[r2SCAN meta-GGA] iridium (Ir) [Fm3̄m, no. 225], Os solute atom at an Ir lattice site, coherent TB on (111),: Q_Bader(Os), site nearest the fault plane = 0.32 e, nearest-neighbour distance of Os at the site closest to the fault plane = 2.704 Å, Bader charge on Os in the bulk-like region far from the fault = 0.34 e, d_NN(Os) far from the fault = 2.704 Å, defect relaxation volume away from the fault, in the bulk-like region = -0.2 Å^3